| formula | space group | functional | result | experimental value |
|---|---|---|---|---|
| platinum tin telluride (PtSnTe) | #29 | r2SCAN shifted to the HSE06 gap + spin-orbit coupling | static refractive index n(0) 5.07; ε∞ 25.7; optical constant n at 589 nm 5.41; zero-frequency electronic birefringence Δn(0) 0.116; birefringence value (Δn) at λ = 589 nm 0.267; threshold energy for direct absorption of 1 per micrometer 0.47 eV | - |
| yttrium manganese hafnium oxide (Y2MnHfO6) | #14 | r2SCAN+U shifted to the HSE06 gap | static refractive index n(0) 2.00; ε∞ 4.02; optical constant n at 589 nm 2.04; zero-frequency electronic birefringence Δn(0) 0.050; birefringence value (Δn) at λ = 589 nm 0.055; Abbe value 41 | - |
| Na3AsBr6 | P21/c | r2SCAN+rVV10 shifted to the HSE06 gap | static refractive index n(0) 2.09; ε∞ 4.39; optical constant n at 589 nm 2.21; zero-frequency electronic birefringence Δn(0) 0.014; birefringence value (Δn) at λ = 589 nm 0.022; Abbe value 12 | - |
| thallium iridium fluoride (TlIrF6) | #148 | r2SCAN shifted to the HSE06 gap | static refractive index n(0) 1.93; ε∞ 3.73; optical constant n at 589 nm 1.31; zero-frequency electronic birefringence Δn(0) 0.118; birefringence value (Δn) at λ = 589 nm 0.317; threshold energy for direct absorption of 1 per micrometer 1.70 eV | - |
| strontium aluminum oxide (Sr12Al14O33) | #82 | r2SCAN shifted to the HSE06 gap | static refractive index n(0) 1.63; ε∞ 2.65; optical constant n at 589 nm 1.65; zero-frequency electronic birefringence Δn(0) 0.013; birefringence value (Δn) at λ = 589 nm 0.014; Abbe value 38 | - |
| francium tin iodide (Fr2SnI6) | #225 | r2SCAN+rVV10 shifted to the HSE06 gap | static refractive index n(0) 2.19; ε∞ 4.81; optical constant n at 589 nm 2.21; threshold energy for direct absorption of 1 per micrometer 1.26 eV; theoretical absorption onset relative to the band gap 0.43 eV; threshold energy for direct absorption of 10 per micrometer 4.41 eV | - |
| Ac2In(SH)S4 | #36 | r2SCAN shifted to the HSE06 gap | static refractive index n(0) 2.41; ε∞ 5.79; optical constant n at 589 nm 2.54; zero-frequency electronic birefringence Δn(0) 0.043; birefringence value (Δn) at λ = 589 nm 0.043; threshold energy for direct absorption of 1 per micrometer 2.64 eV | - |
| RbSbSeS | #2 | r2SCAN+rVV10 shifted to the HSE06 gap | static refractive index n(0) 2.42; ε∞ 5.85; optical constant n at 589 nm 2.71; zero-frequency electronic birefringence Δn(0) 0.647; birefringence value (Δn) at λ = 589 nm 0.954; threshold energy for direct absorption of 1 per micrometer 2.36 eV | - |
| sodium rhodium tin oxide (Na2Rh2SnO6) | #12 | r2SCAN shifted to the HSE06 gap | static refractive index n(0) 2.10; ε∞ 4.39; optical constant n at 589 nm 2.16; zero-frequency electronic birefringence Δn(0) 0.284; birefringence value (Δn) at λ = 589 nm 0.323; Abbe value 22 | - |
| GdAl3(BO3)4 | R32 | r2SCAN shifted to the HSE06 gap | static refractive index n(0) 1.68; ε∞ 2.81; optical constant n at 589 nm 1.69; zero-frequency electronic birefringence Δn(0) 0.054; birefringence value (Δn) at λ = 589 nm 0.055; Abbe value 99 | - |
| CeAsO4 | #141 | r2SCAN+U shifted to the HSE06 gap | static refractive index n(0) 1.78; ε∞ 3.18; optical constant n at 589 nm 1.80; zero-frequency electronic birefringence Δn(0) 0.072; birefringence value (Δn) at λ = 589 nm 0.075; Abbe value 55 | CeAsO4 (gasparite, monazite type, P21/c): refractive index = 1.81 (at 589 nm, least principal value, natural mineral) |
| LiBaBiS3 | Pnma | r2SCAN shifted to the HSE06 gap + spin-orbit coupling | static refractive index n(0) 2.86; ε∞ 8.16; optical constant n at 589 nm 3.27; zero-frequency electronic birefringence Δn(0) 0.298; birefringence value (Δn) at λ = 589 nm 0.444; threshold energy for direct absorption of 1 per micrometer 1.69 eV | - |
| K2Fe(SeO4)2·2H2O | #2 | r2SCAN+U shifted to the HSE06 gap | static refractive index n(0) 1.66; ε∞ 2.75; optical constant n at 589 nm 1.68; zero-frequency electronic birefringence Δn(0) 0.039; birefringence value (Δn) at λ = 589 nm 0.045; Abbe value 42 | - |
| calcium ytterbium antimonide (Ca2YbSb2) | #164 | r2SCAN+rVV10 shifted to the HSE06 gap | static refractive index n(0) 2.83; ε∞ 8.03; optical constant n at 589 nm 2.95; zero-frequency electronic birefringence Δn(0) 0.021; birefringence value (Δn) at λ = 589 nm 0.193; threshold energy for direct absorption of 1 per micrometer 1.69 eV | - |
| potassium lithium cadmium sulfide (KLiCdS2) | #156 | r2SCAN shifted to the HSE06 gap | static refractive index n(0) 2.05; ε∞ 4.21; optical constant n at 589 nm 2.15; zero-frequency electronic birefringence Δn(0) 0.024; birefringence value (Δn) at λ = 589 nm 0.016; threshold energy for direct absorption of 1 per micrometer 2.75 eV | - |
| cesium scandium tin fluoride (CsScSnF6) | #143 | r2SCAN shifted to the HSE06 gap | static refractive index n(0) 1.56; ε∞ 2.44; optical constant n at 589 nm 1.58; zero-frequency electronic birefringence Δn(0) 0.047; birefringence value (Δn) at λ = 589 nm 0.051; Abbe value 39 | - |
| cesium gallium vanadium oxide (Cs3Ga3V4O16) | #2 | r2SCAN shifted to the HSE06 gap | static refractive index n(0) 1.87; ε∞ 3.50; optical constant n at 589 nm 1.91; zero-frequency electronic birefringence Δn(0) 0.077; birefringence value (Δn) at λ = 589 nm 0.079; Abbe value 27 | - |
| cesium sodium plutonium oxide (Cs3NaPu2O9) | #164 | r2SCAN shifted to the HSE06 gap | static refractive index n(0) 2.20; ε∞ 4.84; optical constant n at 589 nm 2.38; zero-frequency electronic birefringence Δn(0) 0.008; birefringence value (Δn) at λ = 589 nm 0.009; threshold energy for direct absorption of 1 per micrometer 2.81 eV | - |
| sodium plutonium oxide (Na2PuO3) | #15 | r2SCAN shifted to the HSE06 gap | static refractive index n(0) 1.93; ε∞ 3.72; optical constant n at 589 nm 2.02; zero-frequency electronic birefringence Δn(0) 0.268; birefringence value (Δn) at λ = 589 nm 0.372; Abbe value 10 | - |
| silver bismuth fluoride (AgBiF4) | #123 | r2SCAN shifted to the HSE06 gap + spin-orbit coupling | static refractive index n(0) 1.78; ε∞ 3.18; optical constant n at 589 nm 1.82; zero-frequency electronic birefringence Δn(0) 0.005; birefringence value (Δn) at λ = 589 nm 0.001; Abbe value 33 | - |
| C15H18BrNO4S | P21 | r2SCAN+rVV10 shifted to the HSE06 gap | static refractive index n(0) 1.69; ε∞ 2.86; optical constant n at 589 nm 1.72; zero-frequency electronic birefringence Δn(0) 0.105; birefringence value (Δn) at λ = 589 nm 0.119; Abbe value 34 | - |
| rhombohedral alite (Ca3SiO5) | - | r2SCAN shifted to the HSE06 gap | static refractive index n(0) 1.71; ε∞ 2.92; optical constant n at 589 nm 1.73; zero-frequency electronic birefringence Δn(0) 0.004; birefringence value (Δn) at λ = 589 nm 0.004; Abbe value 49 | refractive index = 1.718 (hatrurite, at 589 nm, along c), size of the birefringence = 0.006 (hatrurite, at 589 nm, approximate value, natural mineral) |
| C5H9FN2O3 | #19 | r2SCAN+rVV10 shifted to the HSE06 gap | static refractive index n(0) 1.55; ε∞ 2.40; optical constant n at 589 nm 1.56; zero-frequency electronic birefringence Δn(0) 0.100; birefringence value (Δn) at λ = 589 nm 0.107; Abbe value 60 | - |
| LiGaPo2 | #122 | r2SCAN shifted to the HSE06 gap + spin-orbit coupling | static refractive index n(0) 3.18; ε∞ 10.1; optical constant n at 589 nm 3.18; zero-frequency electronic birefringence Δn(0) 0.117; birefringence value (Δn) at λ = 589 nm 0.089; threshold energy for direct absorption of 1 per micrometer 0.77 eV | - |
| C2H6O6Sr | P212121 | r2SCAN+rVV10 shifted to the HSE06 gap | static refractive index n(0) 1.54; ε∞ 2.36; optical constant n at 589 nm 1.55; zero-frequency electronic birefringence Δn(0) 0.063; birefringence value (Δn) at λ = 589 nm 0.068; Abbe value 65 | - |
| RbFe2AuCl8 | P-1 | r2SCAN+U+rVV10 shifted to the HSE06 gap | static refractive index n(0) 1.85; ε∞ 3.41; optical constant n at 589 nm 1.94; zero-frequency electronic birefringence Δn(0) 0.087; birefringence value (Δn) at λ = 589 nm 0.105; threshold energy for direct absorption of 1 per micrometer 2.75 eV | - |
| (NH4)2Cu2P6O18·8H2O | #2 | r2SCAN+rVV10 shifted to the HSE06 gap | static refractive index n(0) 1.51; ε∞ 2.29; optical constant n at 589 nm 1.52; zero-frequency electronic birefringence Δn(0) 0.029; birefringence value (Δn) at λ = 589 nm 0.030; Abbe value 93 | - |
| Li6V2OF11 | #1 | r2SCAN+U shifted to the HSE06 gap | static refractive index n(0) 1.62; ε∞ 2.62; optical constant n at 589 nm 1.70; zero-frequency electronic birefringence Δn(0) 0.285; birefringence value (Δn) at λ = 589 nm 0.457; threshold energy for direct absorption of 1 per micrometer 2.85 eV | - |
| cesium nickel oxide (Cs4Ni3O6) | #2 | r2SCAN+U shifted to the HSE06 gap | static refractive index n(0) 1.98; ε∞ 3.93; optical constant n at 589 nm 2.24; zero-frequency electronic birefringence Δn(0) 0.422; birefringence value (Δn) at λ = 589 nm 0.917; threshold energy for direct absorption of 1 per micrometer 2.15 eV | - |
| zinc hafnium oxide (Zn2HfO4) | #12 | r2SCAN shifted to the HSE06 gap | static refractive index n(0) 1.90; ε∞ 3.62; optical constant n at 589 nm 1.93; zero-frequency electronic birefringence Δn(0) 0.054; birefringence value (Δn) at λ = 589 nm 0.056; Abbe value 39 | - |
| BaFe2O4 | Cmc21 | r2SCAN+U shifted to the HSE06 gap | static refractive index n(0) 1.95; ε∞ 3.81; optical constant n at 589 nm 2.01; zero-frequency electronic birefringence Δn(0) 0.013; birefringence value (Δn) at λ = 589 nm 0.014; Abbe value 22 | - |
| bismuth protactinium sulfide (BiPaS4) | #12 | r2SCAN+rVV10 shifted to the HSE06 gap | static refractive index n(0) 2.73; ε∞ 7.44; optical constant n at 589 nm 2.97; zero-frequency electronic birefringence Δn(0) 0.510; birefringence value (Δn) at λ = 589 nm 0.664; threshold energy for direct absorption of 1 per micrometer 2.87 eV | - |